crystal & space group & theory & result \\
\hline
Nd$_3$Cu$_4$Ge$_4$ & Immm & DFT (r2SCAN) & principal EFG component V$_{zz}$ at the Cu site -1.79 ×10²¹ V/m²; asymmetry parameter of the electric field gradient at Cu 0.62; magnitude of e²qQ/h at the Cu site 9.51 MHz; highest-frequency Cu NQR line 5.05 MHz \\
ZrRhAl & Pnma & DFT (r2SCAN) & principal EFG component V$_{zz}$ at the Al site -1.38 ×10²¹ V/m²; asymmetry parameter of the electric field gradient at Al 0.79; magnitude of e²qQ/h at the Al site 4.90 MHz; highest-frequency Al NQR line 1.34 MHz \\